Computed values

wurtzite ZnO in P63mc, osmium dopant on a zinc site, charge +1, spin 3/2, about Cs symmetry, nucleus: Zn with 4 O at 1.95 Å, 3.47 Å from the atom with the most spin, mean of 2 alike by PBEsol on HSE06 geometries (remark: the ground state is unsure) → quadrupole coupling eQVzz/h of ⁶⁷Zn 11.5 MHz, net spin on the atom (in its Voronoi cell) 0.021 electrons
wurtzite GaN in P63mc, Cd on Ga's site next to In on Ga's site, charge 0, spin 1/2, about Cs symmetry, nucleus: Ga with 4 N at 1.94 to 1.95 Å, 4.36 Å from the atom with the most spin, mean of 2 alike by r2SCAN on HSE06 geometries → quadrupole coupling eQVzz/h of ⁶⁹Ga 2.43 MHz, net spin on the atom (in its Voronoi cell) 0.000 electrons
diffusion of the pair of substitutional As and a vacancy on Si sites along the coincidence interface of tetragonal MoSi2(110) with Ta-terminated WC-type TaN(0001), matched at 4:9 surface cells, rotated by 0.1°, TaN strained by 2.8% and 2.5% by RPBE (remark: the same calculation in r2SCAN missed its lab check; an idealized interface) → migration barrier (along [-111]) 1.95 eV, migration barrier (in the plane, perpendicular to [-111]) 1.95 eV, migration barrier in the easiest direction minus the bulk's 1.12 eV, migration barrier in the easiest direction minus the bulk's, plus the segregation energy -0.10 eV
hydroxylated monoclinic HfO2(-111), with 2.3 terminal OH and 2.3 bridging OH per nm², band of the Hf-O stretch of O bonded to two Hf and Ru (the lower in wavenumber of 2 such; one mode per cell) at the reacting site after the step O-H* + RuCp2 → O-Ru(C5H5)* + CpH, 1.3 nm² cell by rev-vdW-DF2 (remark: the product may have lower forms) → mean length of the stretching bonds 2.054 Å
amorphous-phase GeSe, reaction Ge-Ge + HF → Ge-F + H-Ge of one molecule with one Ge-Ge bond, at one 2.62 Å bond picked for a low transition state, with the attacked Ge bonded to 2 Se and 2 Ge, and the leaving Ge to 1 Se and 2 Ge at angles of 81° and 101° to the bond by r2SCAN+rVV10 (remark: this method missed its lab check on reaction energies; a learned potential made the glass; other bonds change too) → reaction energy (from the free gas and the empty glass, negative if favourable) 0.60 eV
hydroxylated (1-102) surface of α-Al2O3 with OH coverages of 4.1 nm⁻² (terminal) and 4.1 nm⁻² (bridging), surface Al atom (bonded to 5 O, and to N of the adsorbate; 1.6 Å below the adsorbate-free surface's top heavy atom) beside intact adsorbed pyridine, coverage 0.82 per nm² by HSE06 ΔSCF on r2SCAN+rVV10 geometries (remark: its calibration, in a metal, may not carry over) → core-level Al 2p3/2 binding energy (from the vacuum level of the adsorbate-free surface, calibrated to one measured line) 79.03 eV
amorphous In-Ga-Zn oxide (In:Ga:Zn = 5:1:6), O atom (neighbours Zn at 1.92 Å (which has 4 O), Zn at 1.96 Å (4 O), Zn at 2.08 Å (3 O), In at 2.16 Å (6 O); 2.92 Å from the defect) at an O vacancy holding one H (charge -1; as H on metal; the missing O was bonded to 1 In, 1 Ga and 2 Zn; nearest metals Ga at 1.5 Å, Zn at 1.9 Å, In at 2.0 Å, Zn at 2.7 Å and Zn at 2.8 Å) by HSE06 ΔSCF on r2SCAN geometries (remark: not checked against measurements; a learned potential made the glass; it may ionize in a larger cell; metals trap two of the electrons, and in HSE06 such forms are almost never as stable as charge +1; without the cell's charged background, about 0.2 eV higher per unit of positive charge) → core-level O 1s binding-energy shift (relative to its element's mean in the defect-free film) 0.36 eV
gaseous sulfur dioxide (SO2), S atom (bonded to 2 O), isolated molecule by all-electron r2SCAN ΔSCF on r2SCAN+rVV10 geometries → core-level S 2p3/2 binding-energy shift (relative to S bonded to 2 H in gaseous H2S) 4.31 eV
bare Ge(100), with buckled dimers (p(2×2)), surface Ge atom (bonded to 3 Ge, and to N of the adsorbate; 0.6 Å below the adsorbate-free surface's top heavy atom; one of 2 alike) beside intact adsorbed HfCp(NMe2)3, coverage 0.78 per nm² by r2SCAN ΔSCF on r2SCAN+rVV10 geometries (remark: its lab check passed, but had no case like this; partly dissociated, with a bond stretched by over 18%; a 3p hole stands in for the 3d one) → core-level Ge 3d5/2 binding energy (from the vacuum level of the adsorbate-free surface, calibrated to one measured line) 34.10 eV, core-level Ge 3d5/2 binding-energy shift (relative to the substrate's own line) 0.30 eV, initial-state part of the Ge 3d5/2 shift (relative to the substrate's own line) 0.23 eV, final-state (screening) part of the Ge 3d5/2 shift (relative to the substrate's own line) 0.07 eV
the reaction BHF2* → BHF* + F* on Pt(111) by harmonic transition-state theory on rev-vdW-DF2 (remark: this method missed its lab check on barriers; only an estimate, as no saddle converged; further bonds break past the saddle) → log10 of the forward rate constant in s⁻¹ (200 °C) -0.9, log10 of the forward rate constant in s⁻¹ (300 °C) 1.4, log10 of the forward rate constant in s⁻¹ (400 °C) 3.1, log10 of the reaction probability per collision from the gas (300 °C) -12.3
a-In–Ga–Zn–O with cation ratio In:Ga:Zn = 1:4:1, Ga atom (bonded to 5 O at 1.82 to 2.27 Å), defect-free, quenched sample 4 by HSE06 on r2SCAN geometries (remark: such values missed their lab check; a learned potential made the glass) → quadrupole coupling C_Q of ⁷¹Ga -21.4 MHz
O interstitial near the SiO2/4H-SiC(11-20) interface, 0.0 Å into the amorphous SiO2 from interface 1, bonded to 3 Si at charge +2, bonded to 2 Si at charge -2 by r2SCAN (remark: one site in one model; includes a wider rearrangement of the stack; the defect moves or rebonds away from this site; its depth differs with its charge; the same calculation in HSE06 missed its lab check) → effective correlation energy U (charge +1) -0.42 eV, effective correlation energy U (charge 0) 2.29 eV
a-In–Ga–Zn–O with cation ratio In:Ga:Zn = 2:1:2, O atom (neighbours Zn at 1.96 Å (which has 4 O), Zn at 2.09 Å (4 O), In at 2.18 Å (5 O), In at 2.20 Å (5 O)), defect-free, quenched sample 5, 1 eV broadening, energy scale calibrated to ZnO's measured peak by LAK with a full core hole on r2SCAN geometries (remark: not checked against measurements; a learned potential made the glass) → peak cross-section of the O K-edge absorption (1st of 3 peaks) 0.76 Mb, peak cross-section of the O K-edge absorption (2nd of 3 peaks) 0.82 Mb, peak cross-section of the O K-edge absorption (3rd of 3 peaks) 0.79 Mb
Si(001)-2×1 with all other surface sites capped by H, band of the antisymmetric Si-H stretch of SiH3 bonded to Si (2 modes per cell) at the reacting site after the step SiH3CH3(g) → SiH3* + CH3* (at the two atoms of one dimer (bare Si and bare Si)), 2.4 nm² cell by r2SCAN+rVV10 (remark: not checked against measurements; the product may have lower forms) → infrared intensity (per cell, field normal to the surface) 0.4 km/mol
substitutional gallium on an titanium site in a-Ti38B25N37, mean over sites by RPBE on r2SCAN geometries (remark: not checked against measurements; a learned potential made the glass) → substitution energy (against bulk Ga and bulk Ti) 3.24 eV
one Cd atom on a perfect, vacancy-free 1T-HfS2 ML sheet (freestanding) by r2SCAN+rVV10 (remark: not checked against measurements; may not be converged) → barrier to pass through the sheet from where it lands 4.90 eV
the reaction ScCp3(g) + 1/2 Si3H8(g) → ScSi(s) + 1/2 cyclo[CH(SiH3)CHCHCHCH](g) + 5/2 CpH(g) by rev-vdW-DF2 (remark: this method missed its lab check, putting depositions too far uphill) → electronic reaction energy 1.29 eV, reaction free energy with each gas at 1 bar (200 °C) 0.25 eV, reaction free energy with each gas at 1 bar (300 °C) 0.03 eV, reaction free energy with each gas at 1 bar (400 °C) -0.19 eV
Sc in P63/mmc, cleavage fracture on (10-11) planes, cut between atomic planes 2.10 Å apart by r2SCAN (remark: a lower, probably false magnetic state was set aside) → traction (at a rigid opening of 1.05 Å) 11.5 GPa, traction (at a rigid opening of 1.4 Å) 10.4 GPa, traction (at a rigid opening of 1.9 Å) 8.07 GPa, traction (at a rigid opening of 2.6 Å) 4.94 GPa, traction (at a rigid opening of 3.6 Å) 1.94 GPa
BAs in F-43m, under a constant hydrostatic tension of 2 GPa, in shear on (111) along [11-2], other stresses relaxed, stress and strain counted from the hydrostatic state by r2SCAN → true shear stress (at 21% shear strain) 17.1 GPa, true shear stress (at 24.5% shear strain) 18.2 GPa, true shear stress (at 28% shear strain) 19.2 GPa, true shear stress (at 31.5% shear strain) 19.8 GPa, true shear stress (at 35% shear strain) 20.4 GPa, true shear stress (at 38.5% shear strain) 20.6 GPa
gaseous MgHCp by ωB97X-D3(BJ) → dipole moment 1.38 D
cyclo[CCCH2CHCHCHCHCH2] adsorbed on Al/Cu-terminated θ-CuAl2(101) by r2SCAN+rVV10//rev-vdW-DF2 (remark: the same calculation in rev-vdW-DF2 missed its lab check) → formation energy (against CH4(g) and H2(g)) 10.28 eV
a 4-atom Ru cluster on TiN(111), with a full layer of NH in the places of the next N, lowest form found, unreacted with the surface by RPBE (remark: the same calculation in r2SCAN+rVV10 missed its lab check; a much lower form counts as reacted only by a slightly stretched bond; the intact adatom is only metastable; rests on an intact structure that is metastable against reacting with the surface; an idealized termination) → energy to detach one atom as an isolated adatom 1.56 eV
pristine Ag(111), ordered monolayer of the alkyne C12H5F17 (R-C≡CH → RCC* + ½ H2, R = 1H,1H,2H,2H-perfluorodecyl), 2.32 molecules per nm², 1 per cell by optB88-vdW on rev-vdW-DF2 geometries (remark: this kind of calculation missed its lab check; such changes were mostly too negative; noisy by about 0.05 eV) → change in work function on coating 0.05 eV
OsAl in Pm-3m, Y migration by the vacancy mechanism, on Os's site, paired with a vacancy of Os by PBEsol on r2SCAN geometries (remark: not checked against measurements) → solute-vacancy binding energy (positive if they attract) 0.17 eV
non-crystalline SiO2 layer over a non-crystalline InGaZnO4 underlayer, interstitial O (charge 0; 3.2 Å into the amorphous InGaZnO4 from the interface; nearest its centre are O at 0.0 Å, O at 1.5 Å and In at 2.2 Å) in a stack by PBEsol on HSE06 geometries (remark: atoms' shifts narrowly missed their lab check; one small model of the interface; includes a wider rearrangement of the stack) → initial-state O 1s binding-energy shift caused by the defect (one atom 3.2 Å from the defect's centre, the higher in value of 2 sorts there) -0.14 eV, initial-state O 1s binding-energy shift caused by the defect (one atom 3.3 Å from the defect's centre) -0.31 eV, initial-state Ga 2p binding-energy shift caused by the defect (one atom 3.3 Å from the defect's centre, the lower in value of 2 sorts there) -0.15 eV, initial-state Ga 2p binding-energy shift caused by the defect (one atom 3.3 Å from the defect's centre, the higher in value of 2 sorts there) 0.00 eV
α-cristobalite SiO2(101) with 4.9 single silanols per nm², etch step (*CH2)(*O)2SiF + HF(g) + NH3(g) → (*CH2)(*O)SiF2 + *OH + NH3(g) (HF breaking the Si-O back bond, with NH3 as the proton's relay; CH2 in place of one of the site's O neighbours), 1.63 nm² cell by HSE06-D3(BJ)//r2SCAN+rVV10 (remark: not checked against measurements; a proton is already shared or passed in the adsorbed state) → co-adsorption energy of both molecules before reaction (negative if bound) -1.76 eV
bare tetragonal W2N(001), of the β-Mo2N type, recoil ejection of N from the surface, kick along the outward normal to the N atom, which has 5 N-W bonds to the surface and is outermost, 1.46 nm² cell at 0 K, one trajectory after a recoil of 8.519 eV by r2SCAN molecular dynamics → gain in potential energy (at 5.07 fs) 0.96 eV, gain in potential energy (at 10.66 fs) 2.92 eV, gain in potential energy (at 16.23 fs) 4.91 eV, gain in potential energy (at 25.42 fs) 6.85 eV, gain in potential energy (at 39.46 fs) 7.71 eV, gain in potential energy (at 59.11 fs) 7.93 eV
substitutional silicon on an nickel site in a-Ni50Zr50, mean over sites by r2SCAN (remark: a learned potential made the glass) → Bader charge of Si -1.66 e, Bader volume of Si 21.9 Å³, magnetic moment of Si 0 μB, distance from Si to its nearest atom 2.47 Å
fluorinated anatase TiO2(101), with 5.2 terminal F and 5.2 bridging F per nm², after adsorbing 1.7 HF per nm², 1.16 nm² cell by rev-vdW-DF2//r2SCAN+rVV10 (remark: a rebuilt layer, which a real surface needn't reach) → shift of the vacuum level from the unmodified surface (against the potential deep in the slab) -0.80 eV
α-Ga2O3, lithium dopant on a gallium site by DD-RSH-CAM (remark: this charge state isn't settled) → distance from the Li atom to its nearest neighbour, O (charge +4) 1.83 Å, displacement of the Li atom from the lattice site (charge +4) 0.75 Å
CH2OH on CH2CHCHCH2-precovered Ru(0001) (2.0 CH2CHCHCH2/nm²), 1.02 nm² cell by rev-vdW-DF2 (remark: this method missed its lab check on clean surfaces) → formation energy (against CH4(g), H2O(g) and H2(g)) 0.96 eV, change in adsorption energy from the clean surface (positive if weaker) 0.18 eV
O monovacancy next to 2 Al substituted for 2 Hf near the interface of amorphous In2O3 capped with amorphous HfO2, 2.0 Å into the amorphous HfO2 from interface 1 by TASK (remark: one site in one model; a metastable level in HSE06; the defect moves or rebonds away from this site; includes a wider rearrangement of the stack; involves a charge at which the stack's own anions bond to each other; the same calculation in HSE06 missed its lab check) → transition level above valence band of amorphous In2O3 (+2/+1) 0.93 eV